the aqueous equilibrium [Sc(H2O)7]³⁺ + C10H12N2O8⁴⁻ ⇌ [Sc(C10H12N2O8)(H2O)]⁻ + 6 H2O, ligand, in any protonation state: ethylenediaminetetraacetate by LC-ωPBE-D3(BJ)/SMD//B3LYP-D4 with no outer waters (remark: the same calculation in ωB97M-V/SMD missed its lab check; the method's mean absolute error on like measurements is 10.4 log units) => log10 of the binding constant at 25 °C 66.5
the reaction Sc(acac)3* → Sc(acac)2* + acac* on Al/Sc-terminated Al3Sc(111) precovered with 4.9 CH3 per nm², 2.03 nm² cell, acac: acetylacetonate by harmonic transition-state theory on r2SCAN+rVV10//rev-vdW-DF2 (remark: the same calculation in rev-vdW-DF2 missed its lab check on clean surfaces' barriers; DFT didn't follow the whole path; may be too fast, as any rise to the separated fragments isn't counted) => log10 of the forward rate constant in s⁻¹ (200 °C) 1.2, log10 of the forward rate constant in s⁻¹ (300 °C) 3.3, log10 of the forward rate constant in s⁻¹ (400 °C) 4.8, log10 of the reaction probability per collision from the gas (300 °C, if the layer doesn't block it) -5.2
zinc-blende ZnSe [F-43m], Sn on Zn's site, net spin 1 μB at charge +1 and 0 μB at charge 0 by DD-r2SCAN => mass-weighted displacement ΔQ between the charge states (+1/0) 3.09 amu^½ Å, largest displacement of an atom between the charge states (+1/0) 0.16 Å
cubic zinc sulfide (ZnS) [F-43m, no. 216], under (111)[11-2] shear, all other stress components relaxed by DFT (r2SCAN) => true shear stress (at 21% shear strain) 3.78 GPa, true shear stress (at 24.5% shear strain) 4.12 GPa, true shear stress (at 28% shear strain) 4.43 GPa, true shear stress (at 31.5% shear strain) 4.71 GPa, true shear stress (at 35% shear strain) 4.98 GPa, true shear stress (at 38.5% shear strain) 5.25 GPa
(10-10) face of AlN with one F adsorbed on each topmost Al site and one H on each topmost N site, etch step *Al + *NH + HF(g) + H2O(g) → *Al-F + *NH-H + H2O(g) (HF splitting its H-F bond over Al and NH, with H2O as the proton's relay), supercell cross-section 0.93 nm² by r2SCAN+rVV10 (remark: the product has a lower form) => highest occupied level of the slab (after the step, with any gaseous product gone, relative to vacuum) -8.78 eV, lowest unoccupied level of the slab (after the step, with any gaseous product gone, relative to vacuum) -3.52 eV, change in the cell's outward dipole (after the step, with any gaseous product gone, from the surface before the step) -0.12 e Å
SiH<sub>2</sub>Cl<sub>2</sub>* dissociation to SiH<sub>2</sub>Cl* and Cl* on the Ni/Si-terminated NiSi(111) surface at a preadsorbed CH<sub>2</sub>CHCH<sub>2</sub> coverage of 1.7 nm⁻², cell cross-section 1.16 nm^2 by RPBE//rev-vdW-DF2 (remark: the saddle is mainly another motion than the bond's breaking; the reactant is unbound in this method, so this means little) => activation barrier from the adsorbed reactant 0.38 eV
reaction CH3OH* → CH3* + OH* on Rh(211) precovered with 1.7 hfac per nm², 1.78 nm² cell, hfac: hexafluoroacetylacetonate by rev-vdW-DF2 (remark: this method missed its lab check on clean surfaces' barriers; the layer has a lower arrangement that the search missed; the search may have missed a lower arrangement of the layer) => activation barrier from the adsorbed reactant 1.48 eV, reverse activation barrier from the separately adsorbed products 2.07 eV
(0001) face of wurtzite-structure ZnO after hydroxylation, carrying 5.6 OH bridges per nm², O atom (bonded to C, and to Zn of the surface; O-C 1.30 Å, O-surface Zn 2.07 Å) of intact adsorbed Mo(CO)6, at a coverage of 0.92/nm² by r2SCAN ΔSCF on r2SCAN+rVV10 geometries (remark: its lab check passed, but had no case like this; the slab has an unscreened polarization field; a bond of the surface opens) => final-state (screening) part of the O 1s shift (relative to the substrate's own line) 0.50 eV